r2SCAN meta-GGA predicts that interstitial H near the interface of SiO2 on the polar faces of 4H-SiC (1.0 Å into the 4H-SiC from interface 1, the Si face, (0001), of 4H-SiC against SiO2, bonded to 1 C + 1 Si at charge +1, bonded to 3 Si at charge -1) (remark: one site in one model; a metastable level in HSE06; its depth differs with its charge; the same calculation in HSE06 missed its lab check) has an E_t − E_v (0/-1), 4H-SiC of 0.94 eV.